Calculated properties

1. B4 ZnO, Mg-Cu pair (Mg_Zn–Cu_Zn), charge 0, spin 1/2, about C1 symmetry, nucleus: Mg with 4 O at 1.95 to 1.97 Å, part of the defect, 3.24 Å from the atom with the most spin: HSE06 hybrid DFT (remark: the isotropic part lacks core polarization) principal ²⁵Mg hyperfine value (smallest in size) -0.03 MHz, principal ²⁵Mg hyperfine value (middle in size) 0.35 MHz, principal ²⁵Mg hyperfine value (largest in size) 0.37 MHz
2. wurtzite GaN, Zn-Mg pair (Zn_Ga–Mg_Ga), charge -1, spin 1/2, about C1 symmetry, nucleus: Mg with 4 N at 2.01 to 2.10 Å, part of the defect, 2.1 Å from the atom with the most spin: HSE06 hybrid DFT (remark: the isotropic part lacks core polarization) principal ²⁵Mg hyperfine value (smallest in size) 0.25 MHz, principal ²⁵Mg hyperfine value (middle in size) 4.28 MHz, principal ²⁵Mg hyperfine value (largest in size) 4.37 MHz
3. wurtzite AlN, Mg-Ca pair (Mg_Al–Ca_Al), charge +1, spin 3/2, about Cs symmetry, nucleus: Mg with 4 N at 1.98 to 2.11 Å, part of the defect, 2.11 Å from the atom with the most spin: HSE06 hybrid DFT (remark: a state with opposed spins is lower; the ground state is unsure; the isotropic part lacks core polarization) principal ²⁵Mg hyperfine value (smallest in size) 1.02 MHz, principal ²⁵Mg hyperfine value (middle in size) 1.88 MHz, principal ²⁵Mg hyperfine value (largest in size) 1.93 MHz
4. B1 MgO, H-Al pair (H_i–Al_Mg), charge +1, spin 1/2, about Cs symmetry, nucleus: Mg with 1 H at 1.84 Å and 6 O at 2.03 to 2.43 Å, 1.84 Å from the atom with the most spin: HSE06 hybrid DFT (remark: this charge is never the stable one; the isotropic part lacks core polarization) principal ²⁵Mg hyperfine value (smallest in size) 0.05 MHz, principal ²⁵Mg hyperfine value (middle in size) 0.11 MHz, principal ²⁵Mg hyperfine value (largest in size) -2.83 MHz